tetragonal tungsten disilicide (WSi2) in I4/mmm, No. 139, C11b structure, (011)[100] shear, all other stress components relaxed by RPBE → true shear stress (at 1.4% shear strain) 2.74 GPa, true shear stress (at 3.5% shear strain) 6.79 GPa, true shear stress (at 7% shear strain) 13.2 GPa, true shear stress (at 10.5% shear strain) 18.9 GPa, true shear stress (at 14% shear strain) 23.1 GPa
reaction Ru(acac)2(CO)2(g) + SiH4(g) → RuSi(s) + 2 CH3CHO(g) + 2 C2H4(g) + 4 CO(g) + H2(g), acac: acetylacetonate by CCSD(T) with measured sublimation enthalpies and rev-vdW-DF2's formation energy of the solid → reaction enthalpy at 298 K 2.76 eV
polar orthorhombic Hf0.5Zr0.5O2 (space group Pca2_1) with 12.5% of the cations replaced by Lu and 12.5% by Nb, zero external stress, random alloy modelled by one Hf12Zr12Lu4Nb4O64 SQS by LDA (remark: not checked against measurements) → computed band gap (counting any defect levels) 3.0 eV
full-Heusler LuNi2Sn by r2SCAN + Boltzmann transport with electron-phonon scattering (remark: this method missed its lab check on Hall coefficients for a constant mean free path) → ordinary weak-field Hall coefficient at 295 K (negative if electron-like) 6.24 ×10⁻¹⁰ m³/C, phonon-limited Hall mobility at 295 K 13 cm²/(V s)
gas-phase dissociation In(OiPr)3 → In(OiPr)2 + OiPr by r2SCAN-D4//ωB97X-D3(BJ) (remark: not checked against measurements) → bond dissociation energy at 0 K 2.82 eV
polar tetragonal (P4mm) PbTiO3(001) slab between the (001) faces of two short-circuited platinum electrodes, 17 cation planes thick, ending in PbO, fcc Pt strained to fit the film, abrupt single-domain model, with La in place of all the outermost cations at its top interface by PBEsol on r2SCAN+rVV10 geometries (remark: not checked against measurements) → energy difference between the polarities (polarized up minus down) 0.72 J/m²
non-crystalline SiO2 with 4.1 surface OH groups per square nanometer, reaction O-H* + HfCl4 → O-HfCl3* + HCl at a full inhibitor layer of pivalic acid (bound by tBuCOOH + OH* → C5H9O2* + H2O; 2.8 per nm²), less one molecule per cell,, in-plane cell area 1.45 nm², pressure of the gas 10 Pa by transition-state theory on HSE06-D3(BJ)//r2SCAN+rVV10 (remark: not checked against measurements; one patch of a glass that a learned potential made; the slab has a lower form; with estimated vibrations) → Arrhenius activation energy of the reaction from the adsorbed state (250 °C) 0.66 eV, log10 of the rate constant of the reaction from the adsorbed state in s⁻¹ (250 °C) 6.8, log10 of the reverse rate constant in s⁻¹ (250 °C) 9.7, Arrhenius activation energy of desorption of the gaseous product (250 °C) 0.32 eV, log10 of the rate constant of desorption of the gaseous product in s⁻¹ (250 °C) 12.5, log10 of the reaction probability per collision (250 °C) 0.0
an isolated pair of neutral Sr and Re atoms, lowest electronic state found, positive if the Re end is positive by scalar-relativistic r2SCAN → dipole moment (0.35 Å apart) -2.09 D, dipole moment (0.4 Å apart) -3.21 D, dipole moment (0.45 Å apart) -1.80 D, dipole moment (0.5 Å apart) -0.51 D, dipole moment (0.6 Å apart) 1.39 D, dipole moment (0.7 Å apart) 1.20 D
Cl on N's site in a stack of monoclinic ZrO2(010) between TiN(001) electrodes with 5.5 more O per nm², outermost electrode layer at interface 1, site coordinated by 5 Ti, 9.2×10¹³ cm⁻² by LAK (remark: one site in one model; includes a wider rearrangement of the stack; not checked against measurements) → formation energy at the electrode's Fermi level (against Cl2 molecules and N2 molecules) 1.49 eV
non-crystalline In-Zn oxide with In and Zn in a 1:3 molar ratio by r2SCAN (remark: a learned potential made the glass; sensitive to soft modes) → ionic part of the static dielectric constant 9.3
gas-phase reaction RuCp(dmpd) → RuCp + dmpd, dmpd: 2,4-dimethylpentadienyl by a collision-limit estimate on PBE0-D3(BJ) (remark: not checked against measurements) → log10 of an upper bound on the high-pressure rate constant in s⁻¹ (200 °C) -33.6, log10 of an upper bound on the high-pressure rate constant in s⁻¹ (300 °C) -24.1, log10 of an upper bound on the high-pressure rate constant in s⁻¹ (400 °C) -17.4
amorphous phase of In-Ga-Zn-O with 1:1:2 cation stoichiometry, In atom (bonded to 4 O; to 5 O without the defect; 2.91 Å from the defect) at an O vacancy (charge 0; the missing O was bonded to 3 In and 1 Zn; nearest metals In at 1.8 Å, Zn at 1.8 Å, In at 2.2 Å, In at 2.9 Å and Zn at 3.7 Å) by LAK on r2SCAN geometries (remark: such values missed their lab check, which had only other elements; a learned potential made the glass) → quadrupole coupling C_Q of ¹¹⁵In -389 MHz